Calculations on a (01-12)-oriented CaMg2Ag2Sn2 surface in R-3m, no. 166 (Ag-terminated, with Mg beneath) with r²SCAN yield a work function of 3.99 eV.
With HSE06, we obtain for In migration by the interstitial mechanism in HfZrO4 (ordered ferroelectric, charge +1) (remark: this method missed its lab check) a diffusion barrier along [1 0 0] of 1.36 eV.
With HSE06, we obtain for Sr vacancy in beta-Sr2SiO4 in P21/c (site 4e at 0.31 0.16 0.08) a no-phonon line energy for electron trapping by the defect in charge state -1 of 5.09 eV, a lattice reorganization energy λ (e⁻ capture, initial q = -1) of 1.68 eV, an average phonon energy for electron capture in charge state -1 of 70 meV, a lower-bound Huang-Rhys factor for capture of an electron by the defect with charge -1 of 24.1, a configuration-coordinate crossing-point barrier for electron capture by the -1 charge state of 1.72 eV and an emission peak energy for radiative electron capture in charge state -1 of 3.41 eV.
With r²SCAN, we obtain for the (10-11) surface of D019 MoCo3 in P63/mmc (ending in 2 Co over MoCo) a change in distance of the outermost Co atoms from the slab midplane on relaxation of -0.07 angstrom.
With HSE06, we obtain for Cr at the Cd position in CsRb2CdH5 in I4/mcm, no. 140 (remark: further charges may be stable) a (1+/0) CTL above the VBM of 0.36 eV, a (1+/0) CTL below the CBM of 3.42 eV, a (0/1-) CTL above the VBM of 2.59 eV and a (0/1-) CTL below the CBM of 1.19 eV.
Calculations on a (0001)-oriented YPd2Ga3 surface in P6/mmm, no. 191 (terminated by 3 Ga, with YPd2 beneath and, on the other side, YPd2-terminated, with 3 Ga beneath) with r²SCAN yield a γ_avg of 1.68 J/m^2 and a mean surface stress (fxx + fyy)/2 (tension positive) of 1.9 N/m.
Calculations on a (11-20)-oriented AgInS2 surface in R-3m, no. 166 (AgInS2-terminated, with AgInS2 beneath) with r²SCAN yield a surface energy γ of 0.40 J/m^2.
With r²SCAN, we obtain for Y vacancy diffusion in YF3 (orthorhombic, -3 charge state) (remark: In 64 sites r2SCAN's value is 2.99 eV, so it may not be converged with the cell's size; not checked against measurements) a migration energy for a single jump over the second-shortest distance (3.85 Å) of 2.79 eV.
With r2SCAN+rVV10, we obtain for a random alloy of HgxCd1−xTe (x = 0.486) in F-43m, no. 216 an E_f of -0.34 eV atom⁻¹.
Calculations on a self-trapped hole in TaI2Cl3 in P-1 with r2SCAN+rVV10 yield an EST of 0.36 eV, an energy level above the valence band maximum of 1.09 eV and a lattice distortion energy of 0.73 eV.
Calculations on the (001) surface of NdRhSi2 in Cmcm (ending in NdRhSi2 over NdRhSi2) with r²SCAN yield an average surface stress (fxx + fyy)/2 (positive in tension) of 2.0 N/m.
With r²SCAN, we obtain for a (0001)-oriented Fe5Ge surface in P-3m1, no. 164 (terminated by a half layer of Ge, with Fe beneath) a work function of 4.59 eV.